Calculated properties

Neutral oxygen at an interstitial site (O_{i}) in Bi2La7SbN2 (I4/mmm) (24-atom cell, from the pure elements) was studied in r²SCAN+D4, where its defect formation enthalpy ΔH_f equals -4.39 eV. Within DFT-PBEsol, a neutral scandium-on-aluminum antisite (ScAl) (next to 3 Al, 12 Fe and 1 Sc) in Al3Fe8Sc (P3m1) (36-atom cell, from the pure elements) is found to have a defect formation enthalpy ΔH_f of -0.42 eV. Within DFT-HSE06, the neutral arsenic self-interstitial (As_{i}) in Al5InAs6 (C2) (48-atom cell, from the pure elements) is found to have a defect formation enthalpy ΔH_f of 3.24 eV. Within DFT-r2SCAN, a neutral niobium vacancy defect (Va_{Nb}) (site 2 of 2) in VNb4TaN6 (R3) (48-atom cell, from the pure elements) is found to have a defect formation enthalpy ΔH_f of 2.50 eV. A neutral In-on-Yb antisite in YbCu4In (F-43m) (24-atom cell, from the pure elements) was studied in PET-OMat-S (machine-learned potential), where its defect formation enthalpy ΔH_f equals 1.82 eV. Within WC, a neutral cadmium-on-zinc antisite (CdZn) (site 2 of 2) in ordered Mg0.125Cd0.125Zn0.75O (P3m1) (32-atom cell, from the pure elements) (remark: doubtful: it includes the strain energy of another functional's geometry) is found to have a defect formation enthalpy ΔH_f of 1.35 eV. A neutral Hg-on-Cd antisite (site 3 of 3) in Cd3HgSe2Te2 (Pm) (32-atom cell, from the pure elements) was studied in DFT (LDA) (remark: doubtful: it includes the strain energy of another functional's geometry), where its defect formation enthalpy ΔH_f equals 0.50 eV. Within DFT-PBEsol, a neutral copper vacancy defect (VCu) (next to 6 Cu and 6 Pt) in Cu3Pt2 (P4_2/m) (40-atom cell, Cu-rich) is found to have a defect formation enthalpy ΔH_f of 1.59 eV. Within r²SCAN+D3(BJ), a neutral Ta vacancy (next to 4 S and 2 Se) in Ta3MoS6Se2 (Imm2) (24-atom cell, from the pure elements) is found to have a defect formation enthalpy ΔH_f of 6.40 eV. A neutral sulfur vacancy defect (VS) (site 5 of 5) in a sheet of Pt3TeS5 (27-atom cell, from the pure elements) was studied in MACE-MPA-0 (machine-learned potential), where its defect formation enthalpy ΔH_f equals 2.12 eV. Within TM, a neutral Pu vacancy in PuAl2 (Fd-3m) (24-atom cell, Pu-rich) (remark: doubtful: the cell isn't fully relaxed) is found to have a defect formation enthalpy ΔH_f of 3.41 eV. A neutral selenium vacancy defect (VSe) (site 6 of 7) in ordered In0.25Ga0.75Se0.875S0.125 (P3m1) (48-atom cell, from the pure elements) was studied in HSE06+D3(BJ) (remark: doubtful: it includes the strain energy of another functional's geometry), where its defect formation enthalpy ΔH_f equals 3.52 eV. Within OFR2, neutral fluorine at an interstitial site (F_{i}) in ordered PbCdS1.5Te0.5 (P1) (32-atom cell, from the pure elements) (remark: doubtful: it includes the strain energy of another functional's geometry) is found to have a defect formation enthalpy ΔH_f of -2.32 eV. Within DFT-HSE06, a neutral tellurium vacancy defect (VTe) (site 4 of 6) in Zn3Cd4SeTe6 (R3m) (42-atom cell, from the pure elements) (remark: doubtful: it includes the strain energy of another functional's geometry) is found to have a defect formation enthalpy ΔH_f of 2.65 eV. Within DFT-HSE06, neutral nitrogen at an interstitial site (N_{i}) in MnCrV2 (Fm-3m) (32-atom cell, from the pure elements) (remark: doubtful: it includes the strain energy of another functional's geometry) is found to have a defect formation enthalpy ΔH_f of -1.29 eV. A neutral Te vacancy in In2Ga2Se3Te (Cm) (48-atom cell, from the pure elements) was studied in HSE06+D3(BJ) (remark: doubtful: it includes the strain energy of another functional's geometry), where its defect formation enthalpy ΔH_f equals 2.74 eV. A neutral antimony-on-phosphorus antisite (SbP) in Ti4N2PSb (P-6m2) (32-atom cell, from the pure elements) was studied in TM (remark: doubtful: it includes the strain energy of another functional's geometry), where its defect formation enthalpy ΔH_f equals 2.09 eV. Within mBEEF, a neutral antimony vacancy defect (VSb) (next to 5 Ga and 2 Sb) in ordered In0.25Ga0.75As0.25Sb0.75 (Cm) (32-atom cell, from the pure elements) (remark: doubtful: it includes the strain energy of another functional's geometry) is found to have a defect formation enthalpy ΔH_f of 0.61 eV. A neutral vanadium-on-tungsten antisite in WV2 (Fd-3m) (24-atom cell, W-rich) was studied in MS0, where its defect formation enthalpy ΔH_f equals 0.22 eV. Within DFT-PBEsol, a neutral arsenic vacancy defect (VAs) in SnCu5As (P4/mmm) (28-atom cell, from the pure elements) is found to have a defect formation enthalpy ΔH_f of 1.51 eV. Within r²SCAN+SOC, a neutral Ar interstitial in Ba2Au5Ge3 (P-4m2) (30-atom cell, from the pure elements) (remark: doubtful: it includes the strain energy of another functional's geometry) is found to have a defect formation enthalpy ΔH_f of 3.60 eV. A neutral strontium vacancy defect (VSr) in Ir2SrB2 (Fddd) (30-atom cell, from the pure elements) was studied in PET-OMat-S (machine-learned potential), where its defect formation enthalpy ΔH_f equals 2.78 eV. A neutral indium vacancy defect (VIn) in InNb4C2O (P-6m2) (32-atom cell, from the pure elements) was studied in DFT-PBEsol, where its defect formation enthalpy ΔH_f equals 1.91 eV. A neutral nickel-on-iridium antisite (NiIr) in NiIr2ScB (P4/mmm) (30-atom cell, from the pure elements) was studied in PET-OMat-S (machine-learned potential), where its defect formation enthalpy ΔH_f equals 0.30 eV. A neutral nitrogen vacancy defect (VN) (next to 6 Y) in GaSc2Y2N5 (R-3m) (30-atom cell, from the pure elements) was studied in TM (remark: doubtful: it includes the strain energy of another functional's geometry), where its defect formation enthalpy ΔH_f equals 3.80 eV. Within optB88-vdW, a neutral platinum vacancy defect (VPt) (site 4 of 4) in Pt9Ti2Zr (P4/mmm) (24-atom cell, from the pure elements) (remark: doubtful: it includes the strain energy of another functional's geometry) is found to have a defect formation enthalpy ΔH_f of 1.76 eV. Within SevenNet-l3i5+D3(BJ) (machine-learned potential), a neutral O vacancy (site 4 of 4) in CaSb2O4 (C2/m) (28-atom cell, from the pure elements) is found to have a defect formation enthalpy ΔH_f of 3.98 eV. A neutral calcium-on-gold antisite (CaAu) (site 1 of 3) in CuAu5Ca6 (Cmmm) (36-atom cell, from the pure elements) was studied in WC (remark: doubtful: it includes the strain energy of another functional's geometry), where its defect formation enthalpy ΔH_f equals 1.64 eV. Neutral boron at an interstitial site (B_{i}) in BaSi6 (Cmcm) (28-atom cell, Si-rich) was studied in DFT-r2SCAN, where its defect formation enthalpy ΔH_f equals 1.67 eV. Within PET-OMAD-S (machine-learned potential), a neutral selenium vacancy defect (VSe) in PbAgSeF (P4/nmm) (32-atom cell, from the pure elements) is found to have a defect formation enthalpy ΔH_f of 1.94 eV. Within r²SCAN+D3(BJ)-ATM, a neutral Se vacancy (site 2 of 5) in Zr4SnSe5Te5 (P3m1) (45-atom cell, from the pure elements) is found to have a defect formation enthalpy ΔH_f of 3.42 eV. A neutral barium vacancy defect (VBa) (12-fold site) in In2Ba3O5Se (P4/mmm) (33-atom cell, from the pure elements) was studied in DFT-PBEsol, where its defect formation enthalpy ΔH_f equals 7.26 eV.